First-principles data

formula, symmetry, case, method, remark, result
anatase titanium(IV) oxide, I4₁/amd, Na_Ti, DFT (r2SCAN), the spin is unsure; this charge state isn't settled, "local magnetic moment on the Na atom in charge state +3, within its PAW sphere 0.00 μ_B; local magnetic moment on the Na atom in charge state +2, within its PAW sphere 0.00 μ_B; local magnetic moment on the Na atom in charge state 0, within its PAW sphere 0.00 μ_B"
trigonal lithium metaniobate, -, Na_Li, DFT (r2SCAN), this charge state isn't settled, "local magnetic moment on the Na atom in charge state +3, within its PAW sphere 0.00 μ_B"